compound  space group  system  theory  remark  E_form [eV/atom]  measured
ordered In0.75Ga0.25Te0.25Se0.75  P3m1  -  MACE-MPA-0+D3(BJ) (machine-learned potential)  -  -0.5  -
Ru2PtNi  P4mm  -  r2SCAN  doubtful: it includes the strain energy of another functional's geometry  0.0  -
ordered Cs0.25Rb0.75Cl0.5Br0.5  I4/mmm  -  PET-OMAD-S (machine-learned potential)  -  -1.9  -
Pb2Ge2SeS2Te3  Cm  -  optB88-vdW  doubtful: it includes the strain energy of another functional's geometry  -0.1  -
TaNb2C3  P-3m1  -  PBEsol  -  -0.7  -
ordered SnGe1.5Si0.5N4  Pm  -  PET-MAD-S 1.6 (machine-learned potential)  -  -0.2  -
MoP4 (molybdenum tetraphosphide)  C2/c  -  LDA  doubtful: it includes the strain energy of another functional's geometry  -0.4  -
rutile-type ruthenia  -  -  MACE-MPA-0 (machine-learned potential)  -  -1.2  formation enthalpy = -72 kcal/mol (298 K)
NaAlGe  P4/nmm  -  MACE-MPA-0 (machine-learned potential)  -  -0.2  -
orthorhombic germanium(II) selenide  -  2D form, number of layers: 1  LDA  -  -0.1  -
CaO (burnt lime)  -  -  MS2  doubtful: it includes the strain energy of another functional's geometry  -3.1  formation enthalpy = -3.291 eV/atom (cubic, 298 K)
GeSb2Se2Te2  R-3m  -  LDA  -  -0.1  -